{"formula": "L21 HfNi2Sn", "xc": "optB86b-vdW", "average DOS within approximately ±0.2 eV of the Fermi level [states/eV per atom]": 0.525, "average Fermi velocity [10⁵ m/s]": 4.035}
{"formula": "Mn-Hg compound Mn2Hg5", "sg": "P4/mbm, no. 127", "case": "(100) slab, 9.7 Å slab", "xc": "HSEsol", "work function Φ [eV]": 4.10}
{"formula": "CsCuS", "sg": "Cmcm", "xc": "DFT (r2SCAN)", "electron effective mass [m_e]": 0.38}
{"formula": "Ti-Fe-Al compound TiFe2Al5", "sg": "I4/mmm, no. 139", "xc": "MACE-MPA-0 (machine-learned potential)", "remark": "doubtful: it relaxed to a cell whose proportions differ from the given one's by over 8%", "lowest q = 0 optical phonon frequency ν_opt (minus sign if imaginary) [1/cm]": 166.8}
{"formula": "Sc-Hf-Ir compound ScHf3Ir12", "sg": "P4/mmm, no. 123", "case": "neutral hafnium-site vacancy (site 2 of 2), periodic cell with 32 atoms", "xc": "DFT (r2SCAN)", "mean radial shift ⟨Δr⟩ of the defect's first neighbours (negative if inward) [Å]": -0.107, "maximum displacement of a host atom from its unrelaxed position [Å]": 0.177}
{"formula": "(100)-oriented Ge1 Ru1 Si1 surface", "sg": "P4/nmm, no. 129", "case": "10.2 Å slab", "xc": "WC", "remark": "doubtful: it includes the strain energy of another functional's geometry", "specific surface energy [J/m²]": 1.39}
{"formula": "Al2 As1 In2 P3", "sg": "R3m, no. 160", "case": "silicon-on-arsenic substitution (next to 3 Al and 1 In), 1 out of 6", "xc": "DFT (r2SCAN)", "cell parameter a [Å]": 4.047, "c-axis lattice parameter [Å]": 79.99, "avg. dopant–NN distance (4 neighbors) [Å]": 2.471, "change in cell volume per atom [%]": -0.017}
{"formula": "strontium copper chromium arsenide SrCuCrAs2", "sg": "I-4m2, no. 119", "case": "(100) slab, 6.0 Å slab", "xc": "DFT (r2SCAN)", "average DOS within approximately ±0.2 eV of the Fermi level [states/eV per atom]": 0.374, "spin polarisation of the electronic states near the Fermi level [%]": 89.55, "largest local magnetic moment (spin contribution) [μB]": 3.326}
{"formula": "Mg-Pd-Sn compound MgPd4Sn2", "sg": "R-3m, no. 166", "case": "nickel-on-palladium substitution (5-fold site), 1 out of 16", "xc": "r²SCAN+rVV10", "average DOS within approximately ±0.4 eV of the Fermi level [states/eV per atom]": 0.458}
{"formula": "molybdenum tungsten aluminum oxide MoW2Al3O12", "sg": "C2/m, no. 12", "xc": "CHGNet 0.3.0 (machine-learned potential)", "shear modulus (VRH average) [GPa]": 66.75, "Young's modulus (Voigt–Reuss–Hill average) [GPa]": 176.5, "highest Γ-point phonon frequency of the simulation cell [1/cm]": 778.0, "VRH Poisson's ratio": 0.322, "longitudinal sound velocity vl (polycrystalline) [km/s]": 6.312, "transverse elastic wave velocity in the polycrystal [km/s]": 3.233}
{"formula": "Sc-Co-Al-Sn compound Sc3CoAl3Sn2", "sg": "P31m, no. 157", "case": "neutral tin-on-scandium antisite, periodic cell with 27 atoms", "xc": "DFT (r2SCAN)", "maximum displacement of a host atom from its unrelaxed position [Å]": 0.063}
{"formula": "Hf2Ni2Ga", "case": "(101) film, about 12 Å thick (on the ordered crystal's own axes), with Co for the outermost Ni", "xc": "hybrid DFT (HSE06)", "average DOS within approximately ±0.2 eV of the Fermi level [states/eV per atom]": 0.468}
{"formula": "Cd5 S1 Te4", "sg": "I4/m, no. 87", "xc": "DFT (r2SCAN)", "atomic volume [Å3/atom]": 26.8}
{"formula": "(110)-oriented Mg1 O4 S1 surface", "sg": "I4_1/amd, no. 141", "case": "11.6 Å slab", "xc": "DFT (LDA)", "electron affinity [eV]": 3.08}
{"formula": "vanadium aluminum oxide VAlO3", "sg": "P2_1/m, no. 11", "xc": "HISS", "remark": "not the ground state", "largest local magnetic moment (spin contribution) [μB]": 1.701}
{"formula": "K1 Na1 O4 P1 Tl1", "sg": "I-4, no. 82", "xc": "MS0", "atomic volume [Å3/atom]": 16.0}
{"formula": "Ir2Si", "sg": "Pnma", "case": "Bi substituting for Ir (site 1 of 2), 1 in 16", "xc": "HISS", "average DOS within approximately ±0.4 eV of the Fermi level [states/eV per atom]": 0.339}
{"formula": "Sr-Ca compound Sr5Ca", "sg": "P-62m, no. 189", "xc": "DFT-PBEsol", "heat of formation [eV atom⁻¹]": 0.01}
{"formula": "Cd6S4SeTe", "sg": "R3", "case": "neutral S vacancy (site 1 of 2), 24-atom cell, from the pure elements", "xc": "PET-OMat-S+D3(BJ) (machine-learned potential)", "ΔEf [eV]": 2.71}
{"formula": "pyrite IrO2", "case": "fluorine-on-oxygen substitution, 1 out of 16", "xc": "DFT (LDA)", "average DOS within approximately ±0.4 eV of the Fermi level [states/eV per atom]": 0.606}
{"formula": "radium strontium sulfide RaSr2S3", "sg": "P-3m1, no. 164", "xc": "HISS", "computed band gap Eg [eV]": 3.66}
{"formula": "juangodoyite Na2CuC2O6", "sg": "P2_1/c, no. 14", "case": "lead-on-sodium substitution, 1 out of 8", "xc": "DFT (r2SCAN)", "cell parameter a [Å]": 5.643, "unit cell dimension b [Å]": 8.275, "c-axis lattice parameter [Å]": 6.166, "avg. dopant–NN distance (6 neighbors) [Å]": 2.552, "change in cell volume per atom [%]": 2.497}
{"formula": "Au-Ag-In-Sn compound Au2AgIn2Sn", "sg": "P-4m2, no. 115", "case": "lithium-on-gold substitution, 1 out of 8", "xc": "r²SCAN+rVV10", "substitutional energy [eV]": 0.36}
{"formula": "iron aluminum silicide Fe5AlSi4", "sg": "P4/mmm, no. 123", "case": "(101) slab, 10.8 Å slab", "xc": "DFT (r2SCAN)", "average DOS within approximately ±0.2 eV of the Fermi level [states/eV per atom]": 0.366, "spin polarisation of the electronic states near the Fermi level [%]": -0.29, "largest local magnetic moment (spin contribution) [μB]": 2.652}
{"formula": "HfPd2Au", "sg": "P4/mmm", "case": "(110) surface, 12.1 Å film", "xc": "HSE12s", "remark": "doubtful: it includes the strain energy of another functional's geometry", "specific surface energy [J/m²]": 1.39}
{"formula": "Mg-La-Au-In compound Mg3La3AuIn2", "sg": "P31m, no. 157", "xc": "DFT (r2SCAN)", "average DOS within approximately ±0.4 eV of the Fermi level [states/eV per atom]": 0.799}
{"formula": "Zr-Co-Ni-Al compound Zr3CoNi2Al3", "sg": "P-62m, no. 189", "case": "(10-10) slab, 11.7 Å slab", "xc": "hybrid DFT (HSE06)", "work function Φ [eV]": 3.70}
{"formula": "Mn-Pd-Ga compound MnPd14Ga", "sg": "P4/mmm, no. 123", "case": "neutral hydrogen interstitial, periodic cell with 32 atoms", "xc": "DFT (r2SCAN)", "average DOS within approximately ±0.4 eV of the Fermi level [states/eV per atom]": 0.989, "spin polarisation of the electronic states near the Fermi level [%]": -10.87, "total spin magnetic moment of the cell [μB]": 13.33, "largest local magnetic moment (spin contribution) [μB]": 4.263}
{"formula": "hafnium selenide Hf2Se3", "sg": "P2_1/m, no. 11", "case": "neutral selenium-site vacancy (5-fold site), periodic cell with 30 atoms", "xc": "DFT-PBEsol", "remark": "doubtful: it relaxed to a cell whose proportions differ from the given one's by over 8%", "average DOS within approximately ±0.4 eV of the Fermi level [states/eV per atom]": 0.503}
{"formula": "iridium gold telluride Ir2AuTe4", "sg": "Fd-3m, no. 227", "case": "phosphorus-on-tellurium substitution, 1 out of 32", "xc": "PET-OMAD-S (machine-learned potential)", "substitutional energy [eV]": 0.19}
{"formula": "cesium magnesium chloride Cs2MgCl4", "sg": "I4/mmm, no. 139", "case": "(001) slab, 8.4 Å slab", "xc": "N12-SX", "electron affinity [eV]": 0.90}
{"formula": "hafnium germanide Hf2Ge", "sg": "I4/mcm, no. 140", "case": "(100) slab, 9.8 Å slab", "xc": "DFT (r2SCAN)", "mean distance to the closest neighbouring atom [Å]": 2.734, "slab thickness between the outermost nuclei [Å]": 8.273, "shortest interatomic distance [Å]": 2.647}